A Ga_W center in bcc W was studied in r2SCAN (remark: the same calculation in PBEsol missed its lab check), where its diagonal component of the isotropic elastic dipole tensor, P11 = P22 = P33 (positive for lattice expansion) equals -2.5 eV.